When SiO2 (amorphous) is measured, the electron mass is 0.5 m_e (film, tunnelling effective mass, thermally grown thin oxide, Fowler-Nordheim tunnelling). Within MS2, SiO2 [Fd-3m] is found to have an average electron effective mass of 0.58 m_e.

monoclinic NaOH [P21/m] (+1% biaxial strain in the (001) plane) was studied in PBE, where its average electron effective mass equals 0.48 m_e.

Mo4S4SeTe3 [Cm] (+0.8% biaxial strain in the (100) plane) was studied in GLLB-SC (remark: doubtful: the gap is so narrow that the bands may be inverted), where its average electron effective mass equals 0.59 m_e.

LaYAl2O6 [R32] (+2.4% uniaxial strain along [11-20]) was studied in r²SCAN+D3(BJ) (remark: doubtful: the cells may differ in a second way, such as a distortion that only some of them made, so their differences needn't come from the stated change), where its average electron effective mass equals 1.03 m_e.

tetragonal TiSnBa₂O₆ [P4/mmm, no. 123] was studied in LDA, where its average electron effective mass equals 0.29 m_e.

Within LDA+U, rhombohedral strontium orthotellurate [R3̄, no. 148] is found to have an average electron effective mass of 0.45 m_e.

Within PBEsol, ilmenite-type manganese metagermanate is found to have an average electron effective mass of 0.31 m_e.

In the lab, GaSe (P63/mmc) shows an electron mass of 1.6 m_e (hexagonal, along c). Within SCAN, beta-GaSe [P63/mmc] (remark: doubtful) is found to have an average electron effective mass of 0.13 m_e.

MgCdZn3S5 [R3m] was studied in PBE, where its average electron effective mass equals 0.17 m_e.

Within PBEsol, orthorhombic PbGeSSe [Pmn2₁, no. 31] (+3% shear strain between [001] and [100]) is found to have an average electron effective mass of 0.23 m_e.

Within PBE, monoclinic scandium aluminate [Cm, no. 8] is found to have an average electron effective mass of 0.68 m_e.

orthorhombic MoW₃S₆Se₂ [Imm2, no. 44] was studied in GFN1-xTB (tight binding), where its average electron effective mass equals 0.79 m_e.

Within PW91, corundum-type rhodium(III) oxide (+3% biaxial strain in the (0001) plane) (remark: doubtful: the gap is so narrow that the bands may be inverted) is found to have an average electron effective mass of 1.95 m_e.

hexagonal Ga₂PCl [P6̄m2, no. 187] was studied in r2SCAN, where its average electron effective mass equals 0.83 m_e.

tetragonal Sn₃MgO₄ [P4mm, no. 99] (at 0.5 GPa) was studied in rev-vdW-DF2, where its average electron effective mass equals 0.46 m_e.

rhombohedral Zn₅S₄Se [R3m, no. 160] (-0.5% uniaxial strain along [1-100]) was studied in PBEsol, where its average electron effective mass equals 0.16 m_e.

rhombohedral Zr₃La₄O₁₂ [R3̄, no. 148] (+1.6% biaxial strain in the (10-10) plane) was studied in PBE, where its average electron effective mass equals 1.67 m_e.

Within LDA, trigonal GeBi₃SbTe₇ [P3m1, no. 156] (-1.2% uniaxial strain along [11-20]) (remark: doubtful: the gap is so narrow that the bands may be inverted) is found to have an average electron effective mass of 0.10 m_e.

trigonal In₄Se₃S [P3m1, no. 156] was studied in PBE+D3(BJ), where its average electron effective mass equals 0.09 m_e.

tetragonal PZT 50/50 [P4mm, no. 99] was studied in AM05 (remark: doubtful), where its average electron effective mass equals 0.83 m_e.

monoclinic Sn₃Ge₅Se₇Te [Pm, no. 6] (+3.6% shear strain between [100] and [010]) was studied in LDA (remark: doubtful: the k-points may have missed a band edge, or a crossing of bands), where its average electron effective mass equals 0.19 m_e.

Li4NaF5 [R-3m] was studied in PBE, where its average electron effective mass equals 0.96 m_e.

γ-lithium arsenate (+1.5% biaxial strain in the (001) plane) was studied in mBJ (remark: doubtful: the differences between the cells may be largely numerical noise or rounding), where its average electron effective mass equals 0.82 m_e.

orthorhombic Al₃B₅N₈ [Pmm2, no. 25] was studied in rev-vdW-DF2, where its average electron effective mass equals 0.68 m_e.